r²SCAN linear response predicts that NaCrTcO4 (Pm) (transition: Curie) has a θ_CW (linear response) of -644 K.
PBE+U linear response predicts that Fe2O3 (Pnnm) (transition: Néel) has a θ_CW (linear response) of -1265 K, a width of the magnon spectrum calculated by linear response of 124 meV and a spin-wave velocity (linear response) of 42.4 km s⁻¹. In the lab, Fe2O3 (α, R-3c) shows a Curie-Weiss temperature of -2940 K (from susceptibility well above the Néel temperature).
r²SCAN linear response predicts that CsMnHfAsS2 (Cmcm) (transition: Néel) has a θ_CW (linear response) of -625 K, a width of the magnon spectrum calculated by linear response of 82 meV and a spin-wave velocity (linear response) of 47.8 km s⁻¹.
PBE+U linear response gives Ag3CoF6 (P21/c) (transition: Néel) a θ_CW (linear response) of -30 K.
PBE+U linear response predicts that CdNi2O4 (I41/a) (transition: Curie) has a θ_CW (linear response) of 97 K, a width of the magnon spectrum calculated by linear response of 70 meV and a spin stiffness D from linear-response theory of 169 meV Å².
r²SCAN linear response gives BaCo3O6 (P63/m) (transition: Néel) a θ_CW (linear response) of 86 K, a width of the magnon spectrum calculated by linear response of 62 meV and a spin-wave velocity (linear response) of 4.2 km s⁻¹.
r²SCAN linear response predicts that Sr2FeRuO6 (P4/mmm) has a θ_CW (linear response) of -540 K.
PBE linear response gives PdTiF6 (R-3) (transition: Néel) a θ_CW (linear response) of -81 K, a width of the magnon spectrum calculated by linear response of 19 meV and a spin-wave velocity (linear response) of 12.2 km s⁻¹.
PBE linear response predicts that Mn2Co4SnSb (P4/mmm) (transition: Curie) has a θ_CW (linear response) of 965 K, a width of the magnon spectrum calculated by linear response of 687 meV and a spin stiffness D from linear-response theory of 597 meV Å².
r²SCAN linear response gives K2MnCl5 (P4/mmm) (transition: Néel) a θ_CW (linear response) of -262 K, a width of the magnon spectrum calculated by linear response of 38 meV and a spin-wave velocity (linear response) of 27.8 km s⁻¹.
r²SCAN+U linear response gives MnBrCl (Pmn21) (transition: Néel) a θ_CW (linear response) of -104 K and a spin-wave velocity (linear response) of 5.5 km s⁻¹.
r²SCAN linear response gives Ba3TiTc2O9 (P63/mmc) a θ_CW (linear response) of -761 K.
r²SCAN linear response predicts that VF2 (P-31m) (transition: Curie) has a θ_CW (linear response) of -323 K. In the lab, VF2 (tetragonal, P42/mnm) shows a Curie-Weiss temperature of -80 K.
r²SCAN linear response gives MgMn2P2 (P-3m1) (transition: Néel) a θ_CW (linear response) of -2668 K.
r²SCAN linear response gives CsRbNi2I6 (P63/mmc) (transition: Néel) a θ_CW (linear response) of -463 K, a width of the magnon spectrum calculated by linear response of 124 meV and a spin-wave velocity (linear response) of 58.0 km s⁻¹.
r²SCAN linear response gives KMnHO (Cc) (transition: Néel) a θ_CW (linear response) of -794 K, a width of the magnon spectrum calculated by linear response of 78 meV and a spin-wave velocity (linear response) of 28.1 km s⁻¹.
r²SCAN linear response predicts that CuCo4FeS6 (C222) has a θ_CW (linear response) of -876 K.
r²SCAN linear response predicts that ZrVF6 (Fm-3m) (transition: Néel) has a θ_CW (linear response) of -32 K.
r²SCAN linear response gives NiCoSe2 (P-3m1) (transition: Curie) a θ_CW (linear response) of 249 K, a width of the magnon spectrum calculated by linear response of 88 meV and a spin stiffness D from linear-response theory of 627 meV Å².